Relaxed structures from a DFT study of Mn at the Σ13 (431)[-111] symmetric tilt grain boundary in bcc Mo

They can include metastable forms and reference structures, such as a clean host or a free molecule. Learned potentials proposed many of the starting structures, and made any amorphous part.

A periodic cell (MnMo159, net moment 2.1 μB), relaxed in r2SCAN with the first 24 atoms held:
160
Lattice="10.9146 0 0 -4.5478 9.2756 0 0 0 25.2111" pbc="T T T"
Mo 1.447 1.663 0.618
Mo 4.175 1.663 0.618
Mo 6.904 1.663 0.618
Mo 9.633 1.663 0.618
Mo -2.049 4.208 0.898
Mo 0.68 4.208 0.898
Mo 3.409 4.208 0.898
Mo 6.138 4.208 0.898
Mo -2.865 6.838 1.715
Mo -0.137 6.838 1.715
Mo 2.592 6.838 1.715
Mo 5.321 6.838 1.715
Mo -0.591 2.2 23.496
Mo 2.138 2.2 23.496
Mo 4.866 2.2 23.496
Mo 7.595 2.2 23.496
Mo -4.323 8.845 24.313
Mo -1.594 8.845 24.313
Mo 1.135 8.845 24.313
Mo 3.864 8.845 24.313
Mo -0.827 6.301 24.593
Mo 1.902 6.301 24.593
Mo 4.63 6.301 24.593
Mo 7.359 6.301 24.593
Mo -3.895 9.244 2.333
Mo -1.167 9.245 2.335
Mo 1.562 9.244 2.334
Mo 4.291 9.245 2.334
Mo -0.268 2.518 2.946
Mo 2.461 2.519 2.947
Mo 5.189 2.519 2.947
Mo 7.918 2.519 2.946
Mo -1.125 4.976 3.46
Mo 1.604 4.977 3.461
Mo 4.332 4.977 3.46
Mo 7.061 4.976 3.461
Mo -2.057 7.479 4.165
Mo 0.671 7.479 4.165
Mo 3.4 7.479 4.164
Mo 6.129 7.479 4.164
Mo 1.577 0.709 4.782
Mo 4.305 0.709 4.782
Mo 7.032 0.71 4.782
Mo 9.763 0.708 4.78
Mo 0.655 3.212 5.386
Mo 3.382 3.211 5.386
Mo 6.109 3.211 5.385
Mo 8.839 3.211 5.384
Mo -0.227 5.698 5.977
Mo 2.501 5.698 5.98
Mo 5.228 5.697 5.979
Mo 7.959 5.697 5.977
Mo -3.889 8.209 6.645
Mo -1.163 8.21 6.645
Mo 1.565 8.209 6.645
Mo 4.296 8.21 6.644
Mo -0.224 1.42 7.235
Mo 2.503 1.423 7.244
Mo 5.225 1.424 7.25
Mo 7.96 1.421 7.237
Mo -1.147 3.921 7.841
Mo 1.582 3.924 7.849
Mo 4.306 3.925 7.848
Mo 7.036 3.925 7.842
Mo -2.057 6.425 8.46
Mo 0.667 6.427 8.458
Mo 3.392 6.426 8.459
Mo 6.122 6.426 8.456
Mo -2.993 8.934 9.159
Mo -0.263 8.934 9.164
Mo 2.466 8.931 9.156
Mo 5.196 8.931 9.152
Mo 0.695 2.115 9.685
Mo 3.397 2.127 9.71
Mo 6.153 2.118 9.675
Mo 8.883 2.11 9.668
Mo -0.208 4.648 10.298
Mo 2.497 4.658 10.31
Mo 5.222 4.665 10.294
Mo 7.963 4.664 10.284
Mo -1.246 7.069 10.894
Mo 1.483 7.063 10.901
Mo 4.216 7.076 10.9
Mo 6.937 7.073 10.895
Mo 2.483 0.421 11.733
Mo 5.206 0.422 11.708
Mo 7.937 0.42 11.704
Mo 10.693 0.448 11.722
Mn 1.717 2.946 11.972
Mo -1.02 2.969 11.983
Mo 4.443 2.971 11.996
Mo 7.175 2.964 11.994
Mo -3.27 7.605 13.223
Mo -0.541 7.599 13.217
Mo 2.187 7.618 13.223
Mo 4.917 7.616 13.224
Mo 0.261 5.036 13.44
Mo 2.971 5.079 13.421
Mo 5.694 5.074 13.502
Mo 8.413 5.062 13.498
Mo 1.047 2.432 14.268
Mo 3.749 2.435 14.302
Mo 6.49 2.434 14.318
Mo 9.241 2.435 14.314
Mo 2.066 0.031 14.922
Mo 4.794 0.023 14.928
Mo 7.527 0.031 14.935
Mo 10.258 0.029 14.934
Mo -1.551 6.743 15.533
Mo 1.175 6.742 15.531
Mo 3.898 6.751 15.542
Mo 6.627 6.755 15.546
Mo -0.697 4.287 16.044
Mo 2.023 4.288 16.036
Mo 4.75 4.298 16.046
Mo 7.485 4.294 16.055
Mo 0.231 1.79 16.752
Mo 2.953 1.793 16.75
Mo 5.678 1.792 16.755
Mo 8.413 1.791 16.757
Mo -3.404 8.562 17.374
Mo -0.676 8.562 17.369
Mo 2.051 8.562 17.373
Mo 4.781 8.565 17.376
Mo -2.482 6.058 17.973
Mo 0.246 6.057 17.971
Mo 2.971 6.057 17.971
Mo 5.701 6.059 17.974
Mo -1.603 3.572 18.565
Mo 1.125 3.572 18.561
Mo 3.851 3.572 18.564
Mo 6.58 3.572 18.565
Mo 2.058 1.06 19.236
Mo 4.785 1.059 19.236
Mo 7.514 1.061 19.238
Mo 10.244 1.061 19.235
Mo -1.61 7.848 19.828
Mo 1.118 7.848 19.827
Mo 3.846 7.848 19.829
Mo 6.576 7.848 19.828
Mo -0.688 5.344 20.429
Mo 2.04 5.344 20.429
Mo 4.768 5.346 20.43
Mo 7.497 5.345 20.43
Mo 0.226 2.842 21.047
Mo 2.954 2.843 21.046
Mo 5.682 2.843 21.047
Mo 8.412 2.842 21.047
Mo 1.156 0.339 21.751
Mo 3.884 0.338 21.752
Mo 6.612 0.339 21.753
Mo 9.342 0.339 21.753
Mo -2.536 7.156 22.264
Mo 0.193 7.155 22.264
Mo 2.921 7.157 22.264
Mo 5.65 7.156 22.265
Mo -1.617 4.607 22.878
Mo 1.112 4.606 22.878
Mo 3.841 4.606 22.878
Mo 6.569 4.607 22.878

A periodic cell (MnMo159, net moment 2.7 μB), relaxed in r2SCAN with the first 24 atoms held:
160
Lattice="10.9146 0 0 -4.5478 9.2756 0 0 0 25.2111" pbc="T T T"
Mo 1.447 1.663 0.618
Mo 4.175 1.663 0.618
Mo 6.904 1.663 0.618
Mo 9.633 1.663 0.618
Mo -2.049 4.208 0.898
Mo 0.68 4.208 0.898
Mo 3.409 4.208 0.898
Mo 6.138 4.208 0.898
Mo -2.865 6.838 1.715
Mo -0.137 6.838 1.715
Mo 2.592 6.838 1.715
Mo 5.321 6.838 1.715
Mo -0.591 2.2 23.496
Mo 2.138 2.2 23.496
Mo 4.866 2.2 23.496
Mo 7.595 2.2 23.496
Mo -4.323 8.845 24.313
Mo -1.594 8.845 24.313
Mo 1.135 8.845 24.313
Mo 3.864 8.845 24.313
Mo -0.827 6.301 24.593
Mo 1.902 6.301 24.593
Mo 4.63 6.301 24.593
Mo 7.359 6.301 24.593
Mo -3.892 9.244 2.33
Mo -1.164 9.244 2.332
Mo 1.566 9.244 2.332
Mo 4.293 9.244 2.33
Mo -0.264 2.517 2.942
Mo 2.464 2.519 2.946
Mo 5.195 2.518 2.944
Mo 7.922 2.52 2.944
Mo -1.119 4.977 3.458
Mo 1.608 4.978 3.46
Mo 4.338 4.977 3.457
Mo 7.066 4.978 3.458
Mo -2.052 7.481 4.163
Mo 0.676 7.481 4.163
Mo 3.406 7.481 4.163
Mo 6.133 7.481 4.162
Mo 1.585 0.71 4.781
Mo 4.313 0.71 4.777
Mo 7.042 0.709 4.78
Mo 9.771 0.713 4.777
Mo 0.664 3.216 5.381
Mo 3.393 3.212 5.376
Mo 6.116 3.213 5.384
Mo 8.851 3.213 5.379
Mo -0.219 5.704 5.974
Mo 2.511 5.7 5.968
Mo 5.24 5.698 5.97
Mo 7.968 5.702 5.971
Mo -3.883 8.213 6.64
Mo -1.148 8.21 6.648
Mo 1.574 8.213 6.643
Mo 4.305 8.212 6.64
Mo -0.216 1.421 7.237
Mo 2.516 1.423 7.232
Mo 5.243 1.424 7.237
Mo 7.972 1.419 7.236
Mo -1.139 3.926 7.833
Mo 1.588 3.924 7.826
Mo 4.303 3.931 7.849
Mo 7.056 3.925 7.828
Mo 3.412 6.441 8.437
Mo 6.137 6.431 8.447
Mo -2.05 6.435 8.451
Mo 0.698 6.411 8.464
Mo -2.984 8.941 9.155
Mo -0.253 8.935 9.157
Mo 2.472 8.928 9.165
Mo 5.207 8.937 9.161
Mo 0.724 2.143 9.661
Mo 3.439 2.117 9.669
Mo 6.169 2.119 9.666
Mo 8.896 2.117 9.666
Mo -0.214 4.676 10.277
Mn 2.564 4.684 10.27
Mo 5.278 4.665 10.253
Mo 7.98 4.671 10.276
Mo 4.187 7.026 10.889
Mo -1.249 7.085 10.892
Mo 1.462 7.07 10.899
Mo 6.942 7.076 10.893
Mo 5.223 0.446 11.725
Mo 7.947 0.423 11.712
Mo 10.674 0.429 11.71
Mo 2.485 0.453 11.728
Mo -0.999 2.979 11.984
Mo 1.715 2.994 11.987
Mo 4.431 3.005 11.97
Mo 7.182 2.978 11.985
Mo -3.289 7.608 13.224
Mo -0.564 7.607 13.225
Mo 2.163 7.602 13.214
Mo 4.897 7.606 13.217
Mo 0.2 5.062 13.514
Mo 2.934 5.059 13.511
Mo 5.668 5.069 13.5
Mo 8.39 5.061 13.506
Mo 1.033 2.424 14.293
Mo 3.76 2.431 14.309
Mo 6.48 2.431 14.309
Mo 9.214 2.431 14.316
Mo 2.051 0.026 14.936
Mo 4.78 0.025 14.933
Mo 7.508 0.023 14.929
Mo 10.236 0.025 14.93
Mo 3.881 6.749 15.541
Mo -1.575 6.752 15.55
Mo 1.153 6.751 15.548
Mo 6.61 6.752 15.546
Mo -0.715 4.287 16.057
Mo 2.011 4.291 16.055
Mo 4.741 4.291 16.056
Mo 7.468 4.292 16.056
Mo 0.212 1.787 16.765
Mo 2.94 1.79 16.756
Mo 5.672 1.788 16.761
Mo 8.398 1.787 16.76
Mo -3.42 8.562 17.379
Mo -0.69 8.562 17.379
Mo 2.04 8.561 17.377
Mo 4.766 8.561 17.377
Mo -2.496 6.057 17.979
Mo 0.233 6.057 17.98
Mo 2.961 6.057 17.979
Mo 5.689 6.058 17.978
Mo -1.616 3.57 18.571
Mo 1.115 3.57 18.571
Mo 3.842 3.57 18.57
Mo 6.571 3.571 18.57
Mo 2.05 1.058 19.242
Mo 4.777 1.059 19.24
Mo 7.506 1.059 19.241
Mo 10.235 1.06 19.239
Mo -1.619 7.848 19.833
Mo 1.11 7.848 19.833
Mo 3.839 7.848 19.833
Mo 6.567 7.847 19.832
Mo -0.696 5.344 20.434
Mo 2.032 5.344 20.434
Mo 4.761 5.344 20.434
Mo 7.489 5.344 20.434
Mo 0.22 2.841 21.049
Mo 2.949 2.842 21.05
Mo 5.678 2.842 21.05
Mo 8.407 2.842 21.049
Mo 1.15 0.338 21.754
Mo 3.879 0.337 21.756
Mo 6.607 0.338 21.755
Mo 9.336 0.337 21.756
Mo -2.541 7.155 22.267
Mo 0.188 7.155 22.266
Mo 2.917 7.154 22.267
Mo 5.645 7.155 22.266
Mo -1.619 4.606 22.881
Mo 1.109 4.606 22.881
Mo 3.838 4.606 22.88
Mo 6.567 4.606 22.88

A periodic cell (MnMo159, net moment 2.8 μB), relaxed in r2SCAN with the first 24 atoms held:
160
Lattice="10.9146 0 0 -4.5478 9.2756 0 0 0 25.2111" pbc="T T T"
Mo 1.447 1.663 0.618
Mo 4.175 1.663 0.618
Mo 6.904 1.663 0.618
Mo 9.633 1.663 0.618
Mo -2.049 4.208 0.898
Mo 0.68 4.208 0.898
Mo 3.409 4.208 0.898
Mo 6.138 4.208 0.898
Mo -2.865 6.838 1.715
Mo -0.137 6.838 1.715
Mo 2.592 6.838 1.715
Mo 5.321 6.838 1.715
Mo -0.591 2.2 23.496
Mo 2.138 2.2 23.496
Mo 4.866 2.2 23.496
Mo 7.595 2.2 23.496
Mo -4.323 8.845 24.313
Mo -1.594 8.845 24.313
Mo 1.135 8.845 24.313
Mo 3.864 8.845 24.313
Mo -0.827 6.301 24.593
Mo 1.902 6.301 24.593
Mo 4.63 6.301 24.593
Mo 7.359 6.301 24.593
Mo -3.893 9.246 2.332
Mo -1.164 9.246 2.332
Mo 1.564 9.246 2.332
Mo 4.292 9.247 2.332
Mo -0.264 2.522 2.943
Mo 2.464 2.522 2.945
Mo 5.193 2.522 2.945
Mo 7.921 2.522 2.943
Mo -1.122 4.979 3.458
Mo 1.607 4.981 3.461
Mo 4.336 4.98 3.458
Mo 7.063 4.981 3.458
Mo -2.053 7.485 4.164
Mo 0.675 7.484 4.163
Mo 3.404 7.484 4.162
Mo 6.132 7.484 4.161
Mo 1.581 0.716 4.777
Mo 4.31 0.715 4.779
Mo 7.039 0.715 4.781
Mo 9.767 0.717 4.779
Mo 0.662 3.219 5.383
Mo 3.388 3.218 5.382
Mo 6.117 3.218 5.381
Mo 8.848 3.222 5.378
Mo -0.22 5.706 5.971
Mo 2.509 5.705 5.971
Mo 5.231 5.707 5.979
Mo 7.966 5.706 5.971
Mo -3.884 8.22 6.639
Mo -1.158 8.221 6.638
Mo 1.574 8.22 6.638
Mo 4.303 8.217 6.638
Mo -0.217 1.434 7.234
Mo 2.518 1.429 7.243
Mo 5.237 1.431 7.237
Mo 7.969 1.43 7.236
Mo -1.139 3.934 7.839
Mo 1.595 3.938 7.846
Mo 4.319 3.935 7.839
Mo 7.05 3.932 7.835
Mo -2.054 6.441 8.449
Mo 0.664 6.433 8.426
Mo 6.133 6.44 8.448
Mo 3.387 6.453 8.467
Mo -2.985 8.949 9.149
Mo -0.233 8.925 9.173
Mo 5.21 8.948 9.15
Mo 2.484 8.957 9.152
Mo 0.712 2.133 9.673
Mo 3.439 2.123 9.675
Mo 6.168 2.123 9.666
Mo 8.907 2.136 9.672
Mo -0.189 4.713 10.296
Mo 2.529 4.688 10.293
Mo 5.248 4.674 10.278
Mo 7.974 4.674 10.277
Mn 1.43 7.111 10.844
Mo -1.279 7.088 10.879
Mo 4.216 7.083 10.883
Mo 6.937 7.085 10.889
Mo 2.496 0.428 11.713
Mo 5.229 0.43 11.745
Mo 7.943 0.417 11.694
Mo 10.686 0.435 11.715
Mo -1.001 2.98 11.988
Mo 1.733 2.988 11.991
Mo 4.457 2.978 11.994
Mo 7.184 2.975 11.988
Mo -3.282 7.596 13.221
Mo -0.541 7.58 13.207
Mo 2.179 7.556 13.199
Mo 4.891 7.589 13.215
Mo 0.207 5.039 13.525
Mo 2.948 5.037 13.537
Mo 8.395 5.049 13.509
Mo 5.676 5.051 13.515
Mo 1.032 2.412 14.316
Mo 3.762 2.418 14.319
Mo 6.488 2.413 14.314
Mo 9.215 2.409 14.312
Mo 2.062 0.009 14.928
Mo 4.78 0.007 14.918
Mo 10.239 0.009 14.927
Mo 2.953 9.267 14.901
Mo -1.57 6.742 15.545
Mo 1.163 6.741 15.537
Mo 3.889 6.739 15.547
Mo 6.614 6.74 15.547
Mo -0.711 4.28 16.058
Mo 2.017 4.279 16.068
Mo 4.75 4.279 16.065
Mo 7.475 4.28 16.059
Mo 0.216 1.776 16.761
Mo 2.946 1.776 16.763
Mo 5.678 1.772 16.758
Mo 8.401 1.777 16.759
Mo -0.685 8.55 17.376
Mo -3.416 8.553 17.377
Mo 2.041 8.55 17.371
Mo 4.766 8.554 17.372
Mo -2.492 6.048 17.978
Mo 0.235 6.049 17.979
Mo 2.964 6.049 17.98
Mo 5.694 6.05 17.981
Mo -1.613 3.56 18.57
Mo 1.116 3.562 18.572
Mo 3.847 3.561 18.573
Mo 6.575 3.562 18.573
Mo 2.051 1.051 19.241
Mo 4.78 1.05 19.24
Mo 7.508 1.051 19.24
Mo 10.236 1.051 19.241
Mo -1.617 7.841 19.832
Mo 1.112 7.842 19.832
Mo 3.84 7.842 19.832
Mo 6.569 7.842 19.831
Mo -0.694 5.34 20.434
Mo 2.035 5.339 20.434
Mo 4.763 5.339 20.434
Mo 7.492 5.339 20.434
Mo 0.222 2.837 21.049
Mo 2.951 2.837 21.05
Mo 8.409 2.837 21.049
Mo 5.68 2.837 21.05
Mo 1.152 0.334 21.755
Mo 3.881 0.334 21.755
Mo 6.609 0.334 21.754
Mo 9.338 0.334 21.755
Mo -2.54 7.152 22.266
Mo 0.189 7.152 22.266
Mo 2.918 7.152 22.266
Mo 5.647 7.152 22.267
Mo -1.618 4.604 22.881
Mo 1.111 4.604 22.881
Mo 3.84 4.604 22.881
Mo 6.568 4.604 22.879

A periodic cell (MnMo160, net moment 1.5 μB), relaxed in r2SCAN with the first 24 atoms held:
161
Lattice="10.9146 0 0 -4.5478 9.2756 0 0 0 25.2111" pbc="T T T"
Mo 1.447 1.663 0.618
Mo 4.175 1.663 0.618
Mo 6.904 1.663 0.618
Mo 9.633 1.663 0.618
Mo -2.049 4.208 0.898
Mo 0.68 4.208 0.898
Mo 3.409 4.208 0.898
Mo 6.138 4.208 0.898
Mo -2.865 6.838 1.715
Mo -0.137 6.838 1.715
Mo 2.592 6.838 1.715
Mo 5.321 6.838 1.715
Mo -0.591 2.2 23.496
Mo 2.138 2.2 23.496
Mo 4.866 2.2 23.496
Mo 7.595 2.2 23.496
Mo -4.323 8.845 24.313
Mo -1.594 8.845 24.313
Mo 1.135 8.845 24.313
Mo 3.864 8.845 24.313
Mo -0.827 6.301 24.593
Mo 1.902 6.301 24.593
Mo 4.63 6.301 24.593
Mo 7.359 6.301 24.593
Mo -3.892 9.25 2.32
Mo 4.294 9.249 2.318
Mo -1.165 9.25 2.319
Mo 1.565 9.25 2.319
Mo -0.261 2.531 2.931
Mo 2.47 2.53 2.929
Mo 5.197 2.531 2.931
Mo 7.925 2.53 2.928
Mo -1.117 4.992 3.445
Mo 1.614 4.992 3.444
Mo 4.343 4.991 3.446
Mo 7.07 4.99 3.446
Mo -2.05 7.501 4.146
Mo 0.68 7.503 4.141
Mo 3.411 7.501 4.143
Mo 6.138 7.501 4.144
Mo 1.588 0.736 4.758
Mo 4.316 0.736 4.758
Mo 7.047 0.737 4.757
Mo 9.774 0.736 4.759
Mo 0.672 3.235 5.349
Mo 3.401 3.238 5.354
Mo 6.129 3.239 5.36
Mo 8.855 3.242 5.359
Mo -0.208 5.73 5.934
Mo 2.526 5.73 5.942
Mo 5.251 5.729 5.948
Mo 7.969 5.734 5.944
Mo 4.321 8.249 6.61
Mo -3.876 8.252 6.618
Mo -1.151 8.256 6.61
Mo 1.587 8.258 6.6
Mo -0.204 1.459 7.211
Mo 2.522 1.467 7.214
Mo 5.247 1.471 7.215
Mo 7.978 1.458 7.215
Mo -1.139 3.95 7.77
Mo 1.624 3.956 7.791
Mo 4.345 3.964 7.807
Mo 7.059 3.965 7.82
Mo -2.049 6.481 8.399
Mo 0.697 6.491 8.358
Mo 3.438 6.483 8.396
Mo 6.152 6.476 8.42
Mo -2.977 8.987 9.132
Mo -0.258 9.002 9.11
Mo 2.508 9.02 9.096
Mo 5.225 8.989 9.141
Mo 0.73 2.158 9.665
Mo 3.448 2.157 9.676
Mo 6.181 2.169 9.664
Mo 8.916 2.163 9.665
Mo -0.228 4.69 10.077
Mo 2.589 4.709 10.207
Mo 7.983 4.716 10.245
Mo 5.269 4.713 10.266
Mo 1.561 7.274 10.724
Mo 4.251 7.15 10.842
Mo -1.232 7.161 10.823
Mo 6.967 7.132 10.859
Mo 2.52 0.446 11.734
Mo 5.239 0.462 11.746
Mo -0.209 0.498 11.758
Mo 7.991 0.489 11.752
Mo 1.728 3.044 12.014
Mo 4.454 3.007 11.996
Mo 7.212 3.009 11.991
Mo -0.967 3.083 12.001
Mn 0.774 5.51 12.031
Mo -0.548 7.516 13.214
Mo 2.168 7.516 13.211
Mo -3.279 7.556 13.22
Mo 4.885 7.555 13.218
Mo 2.959 4.979 13.644
Mo 5.64 5.012 13.561
Mo 8.319 4.993 13.604
Mo 0.072 4.806 13.994
Mo 9.186 2.338 14.31
Mo 3.753 2.374 14.331
Mo 6.471 2.38 14.312
Mo 1.033 2.328 14.355
Mo -2.499 9.23 14.943
Mo 0.219 9.236 14.919
Mo 2.935 9.238 14.925
Mo 5.668 9.233 14.935
Mo -1.619 6.713 15.607
Mo 1.136 6.715 15.613
Mo 3.859 6.705 15.574
Mo 6.582 6.711 15.575
Mo 4.734 4.234 16.105
Mo 7.437 4.23 16.094
Mo -0.776 4.188 16.231
Mo 2.025 4.215 16.159
Mo 0.189 1.714 16.799
Mo 2.932 1.728 16.786
Mo 5.649 1.732 16.776
Mo 8.363 1.714 16.784
Mo -3.445 8.516 17.403
Mo -0.711 8.518 17.405
Mo 2.014 8.517 17.401
Mo 4.74 8.515 17.399
Mo -2.529 6.022 18.025
Mo 0.212 6.015 18.03
Mo 2.949 6.015 18.016
Mo 5.671 6.015 18.007
Mo -1.642 3.521 18.623
Mo 1.106 3.519 18.622
Mo 3.835 3.524 18.609
Mo 6.553 3.526 18.599
Mo 2.035 1.022 19.263
Mo 4.762 1.022 19.261
Mo 7.485 1.019 19.261
Mo 10.216 1.017 19.264
Mo -1.634 7.819 19.856
Mo 1.097 7.82 19.856
Mo 3.824 7.817 19.853
Mo 6.55 7.819 19.855
Mo -0.709 5.319 20.462
Mo 2.023 5.316 20.46
Mo 4.751 5.317 20.457
Mo 7.475 5.319 20.462
Mo 0.213 2.817 21.072
Mo 2.945 2.817 21.07
Mo 5.671 2.817 21.067
Mo 8.395 2.816 21.07
Mo 1.141 0.319 21.77
Mo 3.87 0.319 21.77
Mo 6.596 0.317 21.771
Mo 9.325 0.318 21.77
Mo -2.549 7.139 22.279
Mo 0.18 7.138 22.28
Mo 2.91 7.138 22.279
Mo 5.637 7.14 22.28
Mo -1.623 4.595 22.898
Mo 1.107 4.595 22.896
Mo 3.837 4.596 22.895
Mo 6.563 4.596 22.896

A periodic cell (MnMo159, net moment 3 μB), relaxed in r2SCAN with the first 24 atoms held:
160
Lattice="10.9146 0 0 -4.5478 9.2756 0 0 0 25.2111" pbc="T T T"
Mo 1.447 1.663 0.618
Mo 4.175 1.663 0.618
Mo 6.904 1.663 0.618
Mo 9.633 1.663 0.618
Mo -2.049 4.208 0.898
Mo 0.68 4.208 0.898
Mo 3.409 4.208 0.898
Mo 6.138 4.208 0.898
Mo -2.865 6.838 1.715
Mo -0.137 6.838 1.715
Mo 2.592 6.838 1.715
Mo 5.321 6.838 1.715
Mo -0.591 2.2 23.496
Mo 2.138 2.2 23.496
Mo 4.866 2.2 23.496
Mo 7.595 2.2 23.496
Mo -4.323 8.845 24.313
Mo -1.594 8.845 24.313
Mo 1.135 8.845 24.313
Mo 3.864 8.845 24.313
Mo -0.827 6.301 24.593
Mo 1.902 6.301 24.593
Mo 4.63 6.301 24.593
Mo 7.359 6.301 24.593
Mo -3.896 9.244 2.333
Mo -1.165 9.243 2.333
Mo 1.561 9.245 2.332
Mo 4.29 9.242 2.33
Mo -0.267 2.517 2.946
Mo 2.462 2.517 2.945
Mo 5.191 2.517 2.944
Mo 7.919 2.518 2.945
Mo -1.124 4.976 3.458
Mo 1.604 4.976 3.461
Mo 4.332 4.976 3.459
Mo 7.061 4.976 3.458
Mo -2.057 7.479 4.161
Mo 0.674 7.477 4.162
Mo 3.402 7.481 4.161
Mo 6.131 7.479 4.165
Mo 1.58 0.708 4.778
Mo 4.299 0.71 4.787
Mo 7.036 0.708 4.777
Mo 9.762 0.708 4.774
Mo 0.656 3.21 5.377
Mo 3.385 3.208 5.379
Mo 6.112 3.21 5.38
Mo 8.84 3.211 5.378
Mo -0.23 5.7 5.971
Mo 2.503 5.695 5.973
Mo 5.229 5.694 5.972
Mo 7.965 5.694 5.976
Mo -3.89 8.207 6.638
Mo -1.159 8.209 6.636
Mo 1.57 8.205 6.639
Mo 4.296 8.205 6.638
Mo -0.231 1.413 7.215
Mo 5.236 1.419 7.233
Mo 7.962 1.417 7.23
Mo 2.479 1.428 7.268
Mo -1.125 3.903 7.848
Mo 1.587 3.937 7.819
Mo 4.312 3.919 7.837
Mo 7.04 3.924 7.832
Mo -2.058 6.428 8.448
Mo 0.67 6.427 8.448
Mo 6.127 6.424 8.449
Mo 3.408 6.432 8.454
Mo -2.982 8.908 9.147
Mo -0.257 8.927 9.148
Mo 2.472 8.925 9.151
Mo 5.221 8.951 9.16
Mn 0.684 2.106 9.656
Mo 3.436 2.111 9.671
Mo 6.159 2.109 9.662
Mo 8.877 2.107 9.657
Mo 2.496 4.644 10.273
Mo -0.214 4.676 10.273
Mo 5.242 4.655 10.281
Mo 7.973 4.657 10.275
Mo -1.244 7.069 10.897
Mo 1.487 7.068 10.892
Mo 4.207 7.054 10.897
Mo 6.945 7.056 10.89
Mo 2.458 0.418 11.656
Mo 5.219 0.414 11.699
Mo 7.944 0.417 11.706
Mo 10.668 0.405 11.714
Mo -0.969 2.944 11.95
Mo 1.738 2.959 11.996
Mo 4.454 2.958 11.993
Mo 7.184 2.961 11.985
Mo -3.273 7.605 13.219
Mo -0.547 7.621 13.221
Mo 2.183 7.61 13.224
Mo 4.909 7.599 13.225
Mo 0.222 5.068 13.49
Mo 2.95 5.062 13.498
Mo 5.68 5.061 13.498
Mo 8.416 5.058 13.486
Mo 1.041 2.437 14.314
Mo 3.768 2.437 14.326
Mo 6.501 2.434 14.319
Mo 9.23 2.435 14.3
Mo 2.064 0.03 14.929
Mo 4.797 0.031 14.94
Mo 7.525 0.028 14.935
Mo 10.251 0.03 14.926
Mo -1.561 6.753 15.543
Mo 1.166 6.754 15.544
Mo 3.896 6.753 15.547
Mo 6.626 6.751 15.543
Mo -0.705 4.294 16.051
Mo 2.021 4.297 16.058
Mo 4.752 4.295 16.058
Mo 7.483 4.294 16.054
Mo 0.222 1.79 16.762
Mo 2.952 1.792 16.765
Mo 5.683 1.792 16.765
Mo 8.413 1.791 16.759
Mo -3.408 8.564 17.375
Mo -0.679 8.564 17.378
Mo 2.05 8.564 17.38
Mo 4.779 8.563 17.377
Mo -2.486 6.06 17.978
Mo 0.241 6.06 17.979
Mo 2.97 6.061 17.98
Mo 5.701 6.06 17.979
Mo -1.607 3.573 18.57
Mo 1.121 3.573 18.57
Mo 3.851 3.573 18.571
Mo 6.58 3.573 18.571
Mo 2.055 1.061 19.241
Mo 4.785 1.061 19.242
Mo 7.514 1.061 19.242
Mo 10.242 1.061 19.24
Mo -1.612 7.849 19.832
Mo 1.116 7.849 19.833
Mo 3.846 7.85 19.832
Mo 6.574 7.849 19.832
Mo -0.691 5.346 20.434
Mo 2.038 5.346 20.433
Mo 4.767 5.346 20.434
Mo 7.496 5.346 20.434
Mo 0.225 2.843 21.05
Mo 5.682 2.843 21.05
Mo 8.411 2.843 21.05
Mo 2.953 2.843 21.05
Mo 1.155 0.339 21.754
Mo 3.883 0.339 21.755
Mo 6.612 0.339 21.755
Mo 9.341 0.339 21.755
Mo -2.537 7.156 22.267
Mo 0.191 7.156 22.267
Mo 2.92 7.156 22.266
Mo 5.649 7.156 22.267
Mo -1.617 4.606 22.881
Mo 1.111 4.606 22.881
Mo 3.84 4.606 22.88
Mo 6.569 4.606 22.881
